Compound; Space group; Method; Remark; Highest Γ-point phonon frequency [1/cm]
Ba4Pd4Te3Se; Imm2; PET-OMat-S (machine-learned potential); without LO-TO splitting; 151